Simulation summary

The reaction O-H* + Mo(NMe2)4 → O-Mo(NMe2)3* + HNMe2 (Mo(NMe2)4 = tetrakis(dimethylamido)molybdenum) on a-HfO2 slab with 6.7 surface OH per nm² (1.19 nm² cell) was studied in optB88-vdW//r²SCAN+rVV10 (remark: r2SCAN+rVV10 missed its lab check on barriers; a spin crossing wasn't calculated; a structure isn't fully relaxed; its electronic state is in doubt; one patch of a glass that a learned potential made; the path was followed in a higher electronic state), where its energy barrier with respect to the adsorbed state equals 0.17 eV.
Within optB88-vdW//r²SCAN+rVV10, the reaction Ru(tmm)(CO)3 → Ru(tmm)(CO)2* + CO* (Ru(tmm)(CO)3 = tricarbonyl(trimethylenemethane)ruthenium) at a full inhibitor layer of (tert-butyl)(dimethylamino)dimethylsilane (bound by SiMe2(tBu)(NMe2) → SiC8H20N* + ½ H2; 1.9 per nm²), less one molecule per cell, on pristine Ru(0001) (1.57 nm² cell) (remark: not checked against measurements; an unconfirmed saddle) is found to have an apparent activation energy relative to the separated reactants of -3.15 eV and a ΔETS, inhibited minus uninhibited surface, each at its best site of 0.00 eV.
The reaction Hf(NMe2)4 → C8H23HfN4* + H* (by C-H scission; Hf(NMe2)4 = tetrakis(dimethylamido)hafnium) at a full inhibitor layer of aniline (bound by aniline → C6H6N* + H*; 3.6 per nm²) on bare CoSi2(111) with the surface stacking sequence Si/Co/Si (1.10 nm² cell) was studied in r²SCAN+rVV10 (remark: not checked against measurements; from a constrained structure, not a true saddle), where its apparent activation energy relative to the separated reactants equals 3.05 eV, its energy barrier with respect to the adsorbed state equals 3.81 eV and its ΔETS, inhibited minus uninhibited surface, each at its best site equals 5.65 eV.
The reaction N-H* + HfCl4 → N-HfCl3* + HCl at a full inhibitor layer of octylphosphonic acid (bound by OctPO3H2 + NH2* → PC8H18O3* + NH3; 4.3 per nm²) on a-Si3N4 with 4.3 NH2/nm² and 4.3 NH/nm² (1.16 nm² cell, gas at 10 Pa) was studied in transition-state theory on HSE06-D3(BJ)//r²SCAN+rVV10 (remark: not checked against measurements; from a constrained structure, not a true saddle; its edge-sharing tetrahedra may be unusually reactive; one patch of a glass that a learned potential made; the final products' energy is unknown; the slab has a lower form; with estimated vibrations), where its log10 of net reaction events per site per second at 150 °C, disregarding competing reactions equals -39.3, its log10 of net reaction events per site per second at 250 °C, disregarding competing reactions equals -32.1 and its log10 of net reaction events per site per second at 350 °C, disregarding competing reactions equals -27.2.
The reaction O-[C3H9Si]* + HfCl4 → O-HfCl3* + [C3H9Si]Cl at a full inhibitor layer of (dimethylamino)trimethylsilane (bound by SiMe3(NMe2) → SiC3H9* + C2H6N*; 0.7 per nm²) on dehydrated amorphous SiO2 with 1.4 free OH groups per nm² and strained, exposed Si atoms (1.45 nm² cell, gas at 10 Pa) was studied in transition-state theory on HSE06-D3(BJ)//r²SCAN+rVV10 (remark: not checked against measurements; one patch of a glass that a learned potential made; the slab has a lower form; with estimated vibrations), where its log10 of net reaction events per site per second at 150 °C, disregarding competing reactions equals -16.0, its log10 of net reaction events per site per second at 250 °C, disregarding competing reactions equals -13.2 and its log10 of net reaction events per site per second at 350 °C, disregarding competing reactions equals -11.2.
Within RPBE//r²SCAN+rVV10, the reaction MoCl4* + H2 → MoHCl3* + HCl on disordered RuO2 layer on Ru(0001), with 3.8 OH per nm² (a model of ruthenium's native oxide), carrying the product of MoCl5 → MoCl4* + Cl* (1.57 nm² cell) (remark: not checked against measurements; a lower path may exist; a structure isn't fully relaxed; its electronic state is in doubt; one patch of a glass that a learned potential made; the precursor's own reaction is doubtful) is found to have an energy barrier with respect to the adsorbed state of 1.19 eV and an apparent activation energy relative to the separated reactants of 1.22 eV.
Mo(CO)6 adsorbed on hexagonal-phase La2O3(0001) hydroxylated to 10.0 OH groups/nm² (1.20 nm² cell) was studied in r²SCAN+rVV10 (remark: a lower, reacted state exists; the slab has a lower form; the surface has many forms, and lower ones may exist), where its change in the cell's dipole moment on adsorption (positive if its positive end points outward) equals -0.08 e Å and its zero-point energy correction to the adsorption energy equals 0.02 eV.
The reaction Hf(MeCp)2Me2 → C14H19Hf* + H* (by C-H scission; Hf(MeCp)2Me2 = dimethylbis(methylcyclopentadienyl)hafnium) on pristine Co(0001) (1.47 nm² cell) was studied in rev-vdW-DF2//r²SCAN+rVV10 (remark: not checked against measurements), where its energy of the adsorbed products relative to the separated reactants, with surface annealing equals -1.54 eV.
Within r²SCAN+rVV10, the reaction Hf(NMe2)4 → C8H23HfN4* + H* (by C-H scission, on the surface's metal atoms; Hf(NMe2)4 = tetrakis(dimethylamido)hafnium) at a full inhibitor layer of 3-hexyne (bound by hexyne → C6H9* + ½ H2; 3.2 per nm²), less one molecule per cell, on bare cubic TaN(100), distorted (1.54 nm² cell) (remark: an unconfirmed saddle; its electronic state is in doubt; the ideal slab's distortion is peculiar to this cell) is found to have a Bader charge on the reacting Ta atom in the transition state of 2.02 e, a Bader charge on the reacting C atom in the transition state of 0.58 e and a Bader charge on the reacting H atom in the transition state of -0.43 e.
The reaction MoCl5 → MoCl4* + Cl* at a full inhibitor layer of imidazole (bound by imidazole → C3H3N2* + ½ H2; 6.1 per nm²) on pristine W(110) (1.48 nm² cell, gas at 10 Pa) was studied in transition-state theory on optB88-vdW//r²SCAN+rVV10 (remark: not checked against measurements; each molecule is taken to wait as the bound ion; other bonds change too; the adsorbed precursor is ionized, so this holds only at about one per cell; the inhibitors move aside, over an unknown barrier; the product can fall back, so it assumes a further step that takes 1 s; with estimated vibrations), where its log10 of net reaction events per site per second at 250 °C, disregarding competing reactions equals -10.9, its log10 of net reaction events per site per second at 400 °C, disregarding competing reactions equals -8.7 and its log10 of net reaction events per site per second at 550 °C, disregarding competing reactions equals -7.2.
The reaction [C4H9S]* + SiH2(NEt2)2 → NEt2* + [C4H9S]SiH2(NEt2) (SiH2(NEt2)2 = bis(diethylamino)silane) at a full inhibitor layer of butanethiol (bound by BuSH → C4H9S* + ½ H2; 6.1 per nm²) on pristine Cu(111) (1.48 nm² cell, gas at 10 Pa) was studied in transition-state theory on rev-vdW-DF2//r²SCAN+rVV10 (remark: not checked against measurements; a surface atom is drawn up, over an unknown barrier; from a constrained structure, not a true saddle; the final products' energy is unknown; with estimated vibrations), where its log10 of net reaction events per site per second at 150 °C, disregarding competing reactions equals -36.1, its log10 of net reaction events per site per second at 250 °C, disregarding competing reactions equals -29.7 and its log10 of net reaction events per site per second at 350 °C, disregarding competing reactions equals -25.3.
The reaction Ru(EtCp)2 → C14H17Ru* + H* (by C-H scission; Ru(EtCp)2 = bis(ethylcyclopentadienyl)ruthenium) at a full inhibitor layer of aniline (bound by aniline → C6H6N* + ½ H2; 4.3 per nm²), less one molecule per cell, on bare NiAl(110) slab (0.92 nm² cell, gas at 10 Pa) was studied in transition-state theory on rev-vdW-DF2//r²SCAN+rVV10 (remark: not checked against measurements; crowded by its periodic images; with estimated vibrations), where its activation energy of the reaction from the adsorbed state, from the local Arrhenius slope at 250 °C equals 1.85 eV and its log10[k(250 °C)/s⁻¹] for the adsorbed precursor state reacting equals -3.8.